Computed values

| formula | space group | method | result |
|---|---|---|---|
| Sc₂Pt₂Si₃ | No. 63 | r²SCAN | Fermi-level DOS including spin-orbit effects 0.37 per eV per atom; cohesive energy per atom with spin-orbit coupling (SOC) 5.61 eV per atom |
| SrPd₄SnAs₂ | No. 123 | r²SCAN | Fermi-level DOS including spin-orbit effects 0.39 per eV per atom |
| La3Au2Al7 | R-3m | r²SCAN | Fermi-level DOS including spin-orbit effects 0.44 per eV per atom |
| LaMg₅Pt₂ | No. 71 | r²SCAN | Fermi-level DOS including spin-orbit effects 0.52 per eV per atom; cohesive energy per atom with spin-orbit coupling (SOC) 3.50 eV per atom |
| KIrV₂O₈ | No. 12 | r²SCAN | Fermi-level DOS including spin-orbit effects 0.18 per eV per atom; cohesive energy per atom with spin-orbit coupling (SOC) 5.27 eV per atom |
| NiIr₃ | No. 47 | r²SCAN | Fermi-level DOS including spin-orbit effects 0.98 per eV per atom; cohesive energy per atom with spin-orbit coupling (SOC) 5.93 eV per atom |
| CaMgAu₄Zn₂ | No. 166 | r²SCAN | Fermi-level DOS including spin-orbit effects 0.32 per eV per atom |
| Ba3Bi5 | Fdd2 | r²SCAN+rVV10 | Fermi-level DOS including spin-orbit effects 0.44 per eV per atom |
| AcTiAsO2 | Cmcm | r²SCAN | Fermi-level DOS including spin-orbit effects 0.011 per eV per atom |
| ZrPd₂Pt₅ | No. 69 | r²SCAN | Fermi-level DOS including spin-orbit effects 0.81 per eV per atom |
| Sc₄GaTe₂Se | No. 10 | r²SCAN | Fermi-level DOS including spin-orbit effects 0.38 per eV per atom |
| BiHfSe | No. 156 | r²SCAN+rVV10 | Fermi-level DOS including spin-orbit effects 0.45 per eV per atom |
| CaIn₂Bi | No. 119 | r²SCAN+rVV10 | Fermi-level DOS including spin-orbit effects 0.40 per eV per atom |
| Mg₃PdAu₁₂ | No. 123 | r²SCAN | Fermi-level DOS including spin-orbit effects 0.29 per eV per atom |
| La₂Pd₄AuGa₃ | No. 115 | r²SCAN | Fermi-level DOS including spin-orbit effects 0.59 per eV per atom |
| Hf2PdGa | Amm2 | r²SCAN | Fermi-level DOS including spin-orbit effects 0.79 per eV per atom |
| Sc₄RuPt₃ | No. 139 | r²SCAN | Fermi-level DOS including spin-orbit effects 0.40 per eV per atom; cohesive energy per atom with spin-orbit coupling (SOC) 5.85 eV per atom |
| AgAuCd2 | Fm-3m | r²SCAN | Fermi-level DOS including spin-orbit effects 0.25 per eV per atom |
| Ba8Sb | I4/mmm | r²SCAN | Fermi-level DOS including spin-orbit effects 0.75 per eV per atom |
| Mn₆FeIr | No. 123 | r²SCAN | Fermi-level DOS including spin-orbit effects 0.42 per eV per atom; cohesive energy per atom with spin-orbit coupling (SOC) 3.95 eV per atom |
| Sr₃Mg₃Sn₈ | No. 71 | r²SCAN | Fermi-level DOS including spin-orbit effects 0.40 per eV per atom |
| TaIr₃ | No. 194 | r²SCAN | Fermi-level DOS including spin-orbit effects 0.34 per eV per atom; cohesive energy per atom with spin-orbit coupling (SOC) 7.40 eV per atom |
| Ta₄InC₃ | No. 194 | r²SCAN | Fermi-level DOS including spin-orbit effects 0.33 per eV per atom |
| AcPt2Si2 | P4/nmm | r²SCAN | Fermi-level DOS including spin-orbit effects 0.50 per eV per atom |